Computed values

crystal, symmetry, case, theory, remark, result
Mo₄TaCo, #65, at the lattice parameters of TiTaMo₄, r2SCAN meta-GGA, -, N(E) within ~0.2 eV of EF 0.785 states/eV per atom; spin polarisation in the vicinity of the Fermi level 13.95 %; largest local magnetic moment (spin contribution) 1.989 μB
NbHf₂S₅Te, #8, uniaxial [100] strain of -0.5%, rev-vdW-DF2, -, N(E) within ~0.2 eV of EF 0.400 states/eV per atom; strain energy per atom 0.233 meV/atom; uniaxial tensile stress (negative in compression) -0.606 GPa
InRh₂V₂, #139, at the lattice parameters of Ta₂Rh₂In, HSE12s, -, N(E) within ~0.2 eV of EF 0.623 states/eV per atom
PtBa₂LiO₆, #123, -, DFT (PBEsol), -, N(E) within ~0.2 eV of EF 1.016 states/eV per atom
V2FeCo3, C2, +3% biaxial strain in the (001) plane, DFT (PBEsol), -, N(E) within ~0.2 eV of EF 1.224 states/eV per atom; spin polarisation in the vicinity of the Fermi level -26.13 %; largest local magnetic moment (spin contribution) 1.974 μB; ⟨σ∥⟩ (tension positive) 11.43 GPa
Sr2RuAlO6, Fm-3m, -1% biaxial strain in the (001) plane, DFT-LDA, not the ground state, N(E) within ~0.2 eV of EF 0.537 states/eV per atom; spin polarisation in the vicinity of the Fermi level -3.31 %; largest local magnetic moment (spin contribution) 0.816 μB
Ga₃In₂N₂Sb₃, #160, -, DFT-LDA, -, N(E) within ~0.2 eV of EF 0.216 states/eV per atom
CuPdPTe₂, #36, -, r2SCAN meta-GGA, -, N(E) within ~0.2 eV of EF 0.325 states/eV per atom
Al₅ScLu₄, #123, -, r2SCAN meta-GGA, -, N(E) within ~0.2 eV of EF 0.382 states/eV per atom
GaCu₆Sb, #25, under 15 GPa, r2SCAN meta-GGA, -, N(E) within ~0.2 eV of EF 0.241 states/eV per atom
Sc4CoAg2Ga, R-3m, -, HSE06 hybrid DFT, -, N(E) within ~0.2 eV of EF 0.518 states/eV per atom
ReHf₂S₃Se₃, #8, +1% isotropic strain within the (001) plane, rVV10, -, N(E) within ~0.2 eV of EF 0.238 states/eV per atom; strain energy per atom 1.282 meV/atom; ⟨σ∥⟩ (tension positive) 0.920 GPa